| Compound | Symmetry | Method | Remark | Result |
|---|---|---|---|---|
| ordered In$_{0.25}$Ga$_{0.75}$ | I4/mmm, tetragonal | PET-OMat-S (machine-learned potential) | - | elastic constant C44 1.31 GPa; Poisson's ratio (Hill average) 0.439 |
| Au$_{2}$Sn$_{3}$ | P6$_{3}$/mmc, hexagonal | PET-MAD-S 1.6 (machine-learned potential) | - | elastic constant C44 13.45 GPa; Poisson's ratio (Hill average) 0.404; longitudinal speed of sound in a polycrystal 3.140 km/s; transverse speed of sound in a polycrystal 1.259 km/s; elastic Debye temperature 146.6 K |
| FePt$_{2}$Au | P4/mmm, tetragonal | EAM (force field) | doubtful: it relaxed to a cell whose proportions differ from the given one's by over 8% | elastic constant C44 68.29 GPa; Poisson's ratio (Hill average) 0.399; longitudinal speed of sound in a polycrystal 3.875 km/s; transverse speed of sound in a polycrystal 1.587 km/s; elastic Debye temperature 220.8 K |
| Ag2ZnSnS4 | I-42m | DFT (r2SCAN) | - | elastic constant C44 16.77 GPa; Poisson's ratio (Hill average) 0.381; longitudinal speed of sound in a polycrystal 4.179 km/s; transverse speed of sound in a polycrystal 1.833 km/s; elastic Debye temperature 217.0 K |
| RaFAt | P4/nmm, tetragonal | PET-MAD-S 1.6 (machine-learned potential) | - | elastic constant C44 10.25 GPa; Poisson's ratio (Hill average) 0.304; longitudinal speed of sound in a polycrystal 2.259 km/s; transverse speed of sound in a polycrystal 1.199 km/s; elastic Debye temperature 122.0 K |
| TiRhCoZn | F-43m, cubic | DFT (PBEsol) | - | elastic constant C44 107.6 GPa; Poisson's ratio (Hill average) 0.312; longitudinal speed of sound in a polycrystal 6.044 km/s; transverse speed of sound in a polycrystal 3.157 km/s; elastic Debye temperature 450.4 K |
| Pd$_{5}$Cu$_{4}$ | I4/mmm, tetragonal | PET-OMat-S (machine-learned potential) | - | elastic constant C44 79.97 GPa; Poisson's ratio (Hill average) 0.358; longitudinal speed of sound in a polycrystal 4.594 km/s; transverse speed of sound in a polycrystal 2.158 km/s; elastic Debye temperature 300.9 K |
| Pd$_{8}$Ag | I4/mmm, tetragonal | EAM (force field) | - | elastic constant C44 66.66 GPa; Poisson's ratio (Hill average) 0.384; longitudinal speed of sound in a polycrystal 4.539 km/s; transverse speed of sound in a polycrystal 1.968 km/s; elastic Debye temperature 268.8 K |